{"formula": "gas-phase dissociative ionization e⁻ + SeH(OtBu) → Se(OtBu)⁺ + H + 2 e⁻", "xc": "B2GP-PLYP-D3(BJ)//ωB97X-D3(BJ)", "remark": "not checked against measurements", "thermodynamic threshold (T = 0 K) [eV]": 10.94}
{"formula": "the gas-phase ion-pair formation e⁻ + SiH3CH2SiH2Me → SiH2Me⁻ + CH2SiH3⁺ (rearranged) + e⁻", "case": "parent molecule: 1,3-disilabutane", "xc": "B2GP-PLYP-D3(BJ)//ωB97X-D3(BJ)", "remark": "not checked against measurements", "thermodynamic threshold (T = 0 K) [eV]": 9.66}
{"formula": "CH₂ on the bare molybdenum (110) surface", "case": "coverage 0.89 × 10¹⁴ cm⁻², molecular state", "xc": "r2SCAN+rVV10", "shortest C_ads–Mo_surf bond distance [Å]": 2.16, "shortest H_ads–Mo_surf bond distance [Å]": 2.03, "largest C-H bond length change, adsorbed minus free molecule [Å]": 0.070}
{"formula": "β-Si₃N₄(0001) with 6.0 × 10¹⁴ NH₂/cm² and 6.0 × 10¹⁴ NH/cm²", "case": "etch step (*N)2(*NH)SiF + HF(g) + H2O(g) → (*N)2SiF2···*NH2 + H2O(g) (HF adding across the Si-N back bond (to *NH), with H2O as the proton's relay; biaxially strained by +4%), 1.62 nm² slab model", "xc": "RPBE//r2SCAN+rVV10", "remark": "r2SCAN+rVV10 missed its lab check on barriers; the saddle covers only part of the step", "activation energy E_a with respect to the adsorbed reactant state [eV]": 1.36, "relative TS energy (separated reactants = 0) [eV]": 0.66, "ΔE‡_rev (adsorbed products → TS) [eV]": 0.28, "effective activation energy E_a,eff (largest rise from any state to any subsequent state, desorption included) [eV]": 1.36}
{"formula": "[Ga(OH)₃(H₂O)₂] = [Ga(OH)₄]⁻ + H₂O + H⁺ in water", "xc": "PBE0-D3(BJ)/SMD//B3LYP-D4 with no outer waters and a literature proton hydration energy", "remark": "the same calculation in ωB97M-V/SMD missed its lab check; the method's mean absolute error on like measurements is 4.1 log units", "pK_a at 25 °C": 3.1}
{"formula": "Ru/Cu(111) interface with fcc Cu and a thin melt-quenched Ru layer", "case": "layer areal density 30 atoms/nm², average of 2 samples, 89 Å² in-plane cell", "xc": "DFT-r2SCAN", "remark": "not checked against measurements; a learned potential made the layer; so thin a layer can crystallize, which makes the result depend on the cell", "share of surface-reflected electrons that conserve k∥": 0.33, "proportion of electrons scattered into another band on reflection": 0.00}
{"formula": "I-elimination step cyclo[C(CH₂CH₃)(SiI₃)CHCHCHCH]* → cyclo[C(CH₂CH₃)(SiI₂)CHCHCHCH]* + I* on a NiSi(111) slab with Ni/Si termination", "xc": "RPBE//rev-vdW-DF2", "remark": "the barrier may be too low, as DFT didn't follow the whole path", "forward activation barrier from the adsorbed reactant [eV]": 0.65, "apparent activation barrier, referenced to the gas-phase reactant [eV]": 0.53}
{"formula": "α-alumina", "case": "complex formed by Ge replacing Al and a H interstitial defect (Ge_Al–Hᵢ), charge +1, spin 1/2, about C1 symmetry, nucleus: Ge with 5 O at 1.82 to 2.14 Å, part of the defect and with the most spin", "xc": "DD-PBE0 on HSE06 geometries", "remark": "this charge is never the stable one; the isotropic part lacks core polarization", "⁷³Ge isotropic HF parameter a [MHz]": -1443, "⁷³Ge dipolar hyperfine constant T (A∥ = a_iso + 2T) [MHz]": -8.12}
{"formula": "OH-terminated amorphous SiO₂ (4.1 OH nm⁻²)", "case": "reaction PhSH → SPh* + H* (by S-H scission, opening one of the surface's Si-O bonds; PhSH = benzenethiol), slab cell with a surface area of 1.45 nm²", "xc": "r2SCAN+rVV10", "remark": "one patch of a glass that a learned potential made; the slab has a lower form", "d_TS(H–O) of the bond formed in the reaction [Å]": 1.29, "d_TS(S–Si) of the bond formed in the reaction [Å]": 2.37, "d_TS(S–H) of the bond cleaved in the reaction [Å]": 1.56, "d_TS(O–Si) of the bond cleaved in the reaction [Å]": 1.87, "lower bound on the magnitude of the imaginary vibrational frequency at the transition state [1/cm]": 937}
{"formula": "amorphous In-Ga mixed oxide with a molar In-to-Ga ratio of 1:5", "case": "Ga atom (neighbours O at 1.80, 1.83, 1.85 and 1.86 Å; nearest metal Ga at 2.80 Å; 2.16 Å from the defect) at an O vacancy (charge +2; the missing O was bonded to 4 Ga; nearest metals Ga at 2.2 Å, Ga at 2.2 Å, Ga at 2.5 Å, Ga at 2.7 Å and Ga at 3.5 Å)", "xc": "r2SCAN ΔSCF", "remark": "not checked against measurements; a learned potential made the glass; without the cell's charged background, about 0.2 eV higher per unit of positive charge", "ΔE_B(Ga 2p) with respect to the pristine-film Ga average [eV]": 0.07}
{"formula": "I2 adsorbed on bare Cu(111)", "case": "coverage 1.14 per nm², reacted: split into 2 × I (on Cu), 1 I-I bond opened", "xc": "r2SCAN+rVV10", "remark": "this method missed its lab check", "ΔE_ads, reactive, from the gas phase (exothermic < 0) [eV]": -4.09}
{"formula": "GeAsSe", "sg": "Pnna", "case": "Fe interstitial defect (Feᵢ), dopant-favourable growth limit, μ_Fe − μ_Fe(elemental) = -0.28 eV", "xc": "r2SCAN+rVV10 with HSE06 band edges", "remark": "a lower state may be missing; the defect may not keep this charge in a larger cell; not checked against measurements", "defect formation energy ΔH_D,q (q = -4, E_F = E_V) [eV]": 11.74}
{"formula": "rhodium (Rh)", "sg": "Fm3̄m", "case": "tensile axis [111], superimposed isotropic tension held at 2 GPa, remaining stresses relaxed, with the hydrostatically expanded crystal as the stress and strain reference", "xc": "DFT-r2SCAN", "remark": "run without spin, though a magnetic state lies lower at the highest stress", "ε_trans along [11̄0] at ε_axial = +1% [%]": -0.2, "ε_trans along [11̄0] at ε_axial = +2.5% [%]": -0.5, "ε_trans along [11̄0] at ε_axial = +5% [%]": -0.9, "ε_trans along [11̄0] at ε_axial = +7.5% [%]": -1.3}
{"formula": "Rh(acac) adsorbed on Al/Rh-terminated RhAl(110)", "case": "acac: acetylacetonate", "xc": "rev-vdW-DF2", "largest Rh-C bond length inside the adsorbate [Å]": 2.25}
{"formula": "aqueous oxidation of the Si-Si bond of Si(SiH3)(CH3)(OH)-SiH3 (a cluster model of silicon with carbon) by peracetic acid", "case": "3 extra explicit H2O, [etchant] = 1 M, multistep oxidation, not the lowest path found", "xc": "r2SCAN-D4/SMD//B3LYP-D4", "remark": "this method missed its lab check", "maximum Gibbs energy rise from the reactants or any minimum to a later transition state at 25 °C [kJ/mol]": 93.0}
{"formula": "N on O's site in amorphous In-Ga-Zn oxide (In:Ga:Zn = 4:1:1)", "case": "charge +1, as N bonded to an O, with O bonded to In at 2.09 Å, In at 2.29 Å, and N bonded to In at 2.15 Å, In at 2.23 Å, In at 2.23 Å", "xc": "DFT-r2SCAN", "remark": "a learned potential made the glass", "R_O-N [Å]": 1.496, "harmonic wavenumber of the highest localised defect vibration (host immobilised) [1/cm]": 809, "net atomic charge of that O from Bader analysis [e]": -0.85, "net atomic charge of that N from Bader analysis [e]": -0.89}
{"formula": "(2×1) Si(001) with H termination everywhere else", "case": "band of the umbrella of SiH3 bonded to Ge (one mode per cell) at the reacting site after the step SiH3CH3(g) → SiH3* + CH3* (at neighbouring atoms of two dimers in one row (bare Ge and bare Ge)), A_cell = 2.4 nm²", "xc": "DFT-PBEsol", "remark": "not checked against measurements; the product may have lower forms; rough, from few k-points", "total in-plane IR intensity per cell (both components added) [km/mol]": 140}
{"formula": "the reaction PH* → H* + P* on Al/Ir-terminated IrAl(110)", "xc": "RPBE//rev-vdW-DF2", "remark": "not checked against measurements", "ΔE_r (each adsorbed species calculated separately) [eV]": -0.48}
{"formula": "4H-SiC", "sg": "P63mc", "case": "O on C's site next to interstitial F, 4H polytype, charge 0, spin 1/2, on the quasi-cubic site of C, about Cs symmetry, nucleus: Si with 3 C at 1.84 to 1.85 Å and 1 F at 1.98 Å, with the most spin", "xc": "DD-PBE0 on HSE06 geometries", "integrated spin magnetization in the atom's Voronoi volume [electrons]": 0.296}
{"formula": "HfRuSi", "sg": "Ima2", "case": "DFT-r2SCAN optimised structure, c_0 < a_0 < b_0", "xc": "DFT-HSE06", "(ρ₀λ)_a, constant mean free path [×10⁻¹⁶ Ω m²]": 16.7, "ρλ along the b axis at constant λ [×10⁻¹⁶ Ω m²]": 95.7, "product of bulk resistivity and electron mean free path for current along c, with constant mean free path [×10⁻¹⁶ Ω m²]": 63.5, "ρλ product (constant mean free path, from the direction-averaged conductivity) [×10⁻¹⁶ Ω m²]": 34.9}
{"formula": "gas-phase reaction YCp2(SMe) → YCp2 + SMe", "xc": "ωB97M-V//PBE0-D3(BJ)", "remark": "not checked against measurements", "bond dissociation enthalpy (BDE) at 298 K [kJ/mol]": 387.4, "ΔG (298 K, 1 bar) [kJ/mol]": 338, "ΔG (500 K, 1 bar) [kJ/mol]": 302, "ΔG (700 K, 1 bar) [kJ/mol]": 266}
{"formula": "clean (100) surface of TiN", "case": "reaction [C4H10N]* + Ru(tmm)(CO)3 → [C4H10N]Ru(tmm)(CO)2* + CO (Ru(tmm)(CO)3 = tricarbonyl(trimethylenemethane)ruthenium) at a full inhibitor layer of butylamine (bound by BuNH2 → C4H10N* + ½ H2; 5.6 per nm²), less one molecule per cell,, at a gas pressure of 10 Pa, in a 1.78 nm² simulation cell", "xc": "transition-state theory on optB88-vdW//r2SCAN+rVV10", "remark": "not checked against measurements; a higher saddle may lie on the way; a spectator ligand has slipped on or left its metal; an unconfirmed saddle; its electronic state is in doubt; with estimated vibrations", "Arrhenius activation energy referenced to the adsorbed state at 250 °C [eV]": 2.39, "log k (base 10, k in s⁻¹) for the surface reaction from the adsorbed state at 250 °C": -12.1}
{"formula": "the gas-phase dissociative electron attachment e⁻ + Mo(PF3)2 → Mo(PF3) + PF3⁻", "xc": "ωB97M-V//ωB97X-D3(BJ)", "remark": "not checked against measurements; a ground state's spin is unsure", "thermodynamic threshold (T = 0 K) [eV]": 1.84}
{"formula": "amorphous In-Ga oxide (In:Ga = 1:1)", "case": "O atom (neighbours Ga at 1.99 Å (which has 4 O), In at 2.06 Å (5 O), In at 2.18 Å (6 O), In at 2.22 Å (7 O); 2.48 Å from the defect) at interstitial H (charge -1; as H on metal; nearest metals Ga at 1.7 Å, In at 2.0 Å, In at 2.7 Å, Ga at 3.0 Å and In at 3.6 Å)", "xc": "LAK ΔSCF on r2SCAN geometries", "remark": "not checked against measurements; a learned potential made the glass; usually not the lowest form at this charge; without the cell's charged background, about 0.2 eV higher per unit of positive charge", "ΔE_B(O 1s) with respect to the pristine-film O average [eV]": -0.30}